| crystal | symmetry | case | theory | remark | result |
|---|---|---|---|---|---|
| rock-salt TiN | Fm-3m | dilute Pd solute | r²SCAN | it replaces Ti | solution energy E_sol at solute saturation 3.45 eV; volume change of the host lattice 4.9 Å³ per solute atom |
| Ni₄GeSi₃ | P2₁/m | Ca at infinite dilution | r²SCAN | it replaces Si | solution energy E_sol at solute saturation 2.51 eV; volume change of the host lattice 11.6 Å³ per solute atom |
| TiAl₃ | I4/mmm | Ru at infinite dilution | r²SCAN | it replaces Ti | solution energy E_sol at solute saturation 0.96 eV; volume change of the host lattice -6.5 Å³ per solute atom; magnetic moment of the solute atom 0.3 μB |
| anti-ThCr2Si2-type La₂BiO₂ | - | Al at infinite dilution | r²SCAN | it replaces La | solution energy E_sol at solute saturation 1.01 eV; volume change of the host lattice -14.9 Å³ per solute atom |
| SrAu₂Si₂ | I4/mmm | Co at infinite dilution | r²SCAN | it replaces Au | solution energy E_sol at solute saturation 1.36 eV; volume change of the host lattice -7.5 Å³ per solute atom; magnetic moment of the solute atom 1.5 μB |
| beta-Mn-type Mo₃Al₂C | - | Au at infinite dilution | r²SCAN | it replaces Al | solution energy E_sol at solute saturation -0.06 eV; volume change of the host lattice 2.3 Å³ per solute atom |
| FeB-type HfSi | Pnma | As at infinite dilution | r²SCAN | it replaces Si | solution energy E_sol at solute saturation 1.03 eV; volume change of the host lattice 2.2 Å³ per solute atom |
| ThCr2Si2-type BaRu₂As₂ | - | Ga at infinite dilution | r²SCAN | it replaces As | solution energy E_sol at solute saturation 0.69 eV; volume change of the host lattice 1.9 Å³ per solute atom |
| NiPd2Te2 | Ibam | dilute V solute | r²SCAN | it replaces Pd | solution energy E_sol at solute saturation 0.34 eV; volume change of the host lattice 0.9 Å³ per solute atom; magnetic moment of the solute atom 1.9 μB |
| CaLa₂Mg₃ | P4/mmm | Mn at infinite dilution | r²SCAN | it replaces Mg | solution energy E_sol at solute saturation 0.31 eV; volume change of the host lattice -8.5 Å³ per solute atom; magnetic moment of the solute atom 4.5 μB |
| MgNi₃B₂ | P6₄22 | dilute O replacing B (O(B)) | r²SCAN | - | solution energy E_sol at solute saturation 5.14 eV; volume change of the host lattice 5.9 Å³ per solute atom |
| Cu9In4 | P-43m | dilute Fe solute | r²SCAN | it replaces Cu | solution energy E_sol at solute saturation 0.75 eV; volume change of the host lattice 2.0 Å³ per solute atom; magnetic moment of the solute atom 3.0 μB |
| Yb₅Pb₃ | P6₃/mcm | Al at infinite dilution | r²SCAN | it replaces Pb | solution energy E_sol at solute saturation 0.98 eV; volume change of the host lattice -5.4 Å³ per solute atom |
| Zr2Fe3Si | P63/mmc | dilute Ga solute | r²SCAN | it replaces Si | solution energy E_sol at solute saturation 0.13 eV; volume change of the host lattice 2.7 Å³ per solute atom |
| V₃Au₂ | I4/mmm | Ca at infinite dilution | r²SCAN | it replaces Au | solution energy E_sol at solute saturation 2.01 eV; volume change of the host lattice 10.0 Å³ per solute atom |
| eta-Mo3Fe3N | Fd-3m | dilute Cu solute | r²SCAN | it replaces Fe | solution energy E_sol at solute saturation 0.21 eV; volume change of the host lattice -0.1 Å³ per solute atom |
| Ta₅B₆ | Cmmm | Si at infinite dilution | r²SCAN | it replaces B | solution energy E_sol at solute saturation 1.54 eV; volume change of the host lattice 7.7 Å³ per solute atom |
| orthorhombic NiGe | Pnma | dilute Cu solute | r²SCAN | it replaces Ni | solution energy E_sol at solute saturation 0.45 eV; volume change of the host lattice 2.7 Å³ per solute atom |
| Ni₄Ge₃Si | P2₁/m | dilute B replacing Si (B(Si)) | r²SCAN | - | solution energy E_sol at solute saturation 1.00 eV; volume change of the host lattice -5.8 Å³ per solute atom |
| WCoP | Pnma | dilute Ir solute | r²SCAN | it replaces Co | solution energy E_sol at solute saturation 0.98 eV; volume change of the host lattice 6.0 Å³ per solute atom |
| laitakarite (Bi₄Se₃) | - | Sb at infinite dilution | r2SCAN+rVV10 | it replaces Bi | solution energy E_sol at solute saturation 0.02 eV; volume change of the host lattice -3.0 Å³ per solute atom |
| ZrNiBi | F-43m | dilute Fe solute | r²SCAN | it replaces Bi | solution energy E_sol at solute saturation -1.28 eV; volume change of the host lattice -9.0 Å³ per solute atom; magnetic moment of the solute atom 2.3 μB |
| Ti3TaN4 | Pm-3m | dilute In solute | r²SCAN | it replaces Ta | solution energy E_sol at solute saturation 2.59 eV; volume change of the host lattice 4.4 Å³ per solute atom |
| A15 Ti₃Sb | - | Bi at infinite dilution | r²SCAN | it replaces Sb | solution energy E_sol at solute saturation 0.04 eV; volume change of the host lattice 3.4 Å³ per solute atom |